Computed values

Q: What does DFT-PBEsol give for a neutral V_Ti center (next to 3 C, 2 N and 1 O) in Ti₈C₄N₃O (No. 166) (32-atom cell, μi = μi(pure element))?
A: The ΔEf is 5.46 eV.

Task: estimate the r2SCAN+D3(BJ) result for Pt3TeS2Se3 (Cm).
Answer: a-axis length 12.36 angstrom, b lattice parameter 3.721 angstrom, c-axis length 8.306 angstrom, mass density 8.895 g cm⁻³, average nearest-neighbor distance 2.471 angstrom and ∠(a, c) of the conventional cell 97.84 °

Task: estimate the hybrid DFT (HSE06) result for the (110) surface of Mg5PdCu4 (P4/mmm) (4.4 Å film).
Answer: N(E) within ~0.2 eV of EF 0.389 states/eV per atom

Task: estimate the HSEsol result for the PdGa₃Sn (010) surface (No. 11) (5.8-Å-thick slab).
Answer: calculated Eg 0.00 eV

Q: What does DFT (r2SCAN) give for the (110) surface of W5Mo (P4/mmm) (4.5 Å film)?
A: The average nearest-neighbor distance is 2.585 angstrom, the slab thickness d between the centres of the outermost atoms is 2.103 angstrom and the separation of the closest pair of atoms is 2.583 angstrom.

Task: estimate the DFT (r2SCAN) result for a neutral V_Te center (site 1 of 3) in Y₆InTe₅ (No. 12) (36-atom supercell).
Answer: N(E) within ~0.4 eV of EF 0.430 states/eV per atom

Q: What does DFT (r2SCAN) give for a Cu_Pd center in LaPdAl₁₁ (No. 12) (on 1 of 4 sublattice sites)?
A: The N(E) within ~0.4 eV of EF is 0.416 states/eV per atom.

Q: What does PET-OMat-S (machine-learned potential) give for BaZnIn₃ (No. 107)?
A: The average volume per atom is 28.4 Å³ per atom.

Q: What does MACE-MPA-0 (machine-learned potential) give for BeCdHgS₃ (No. 156) (remark: without LO-TO splitting)?
A: The maximum zone-center phonon frequency (no LO-TO splitting) is 565 1/cm.

Q: What does r2SCAN+rVV10 give for the Co₃Cu₂ (101̄1) surface (No. 166) (4.3-Å-thick slab) (remark: doubtful: it includes the strain energy of another functional's geometry)?
A: The surface energy is 2.56 J/m2.

Q: What does PET-OMat-S (machine-learned potential) give for a nanosheet of VSe₂ (No. 160) (1 monolayer) (remark: doubtful: it includes the strain energy of another functional's geometry)?
A: The heat of formation is -0.71 eV/atom.

Q: What does hybrid DFT (HSE06) give for AlB₂N₃ (No. 193) (remark: doubtful: it includes the strain energy of another functional's geometry)?
A: The heat of formation is -1.11 eV/atom.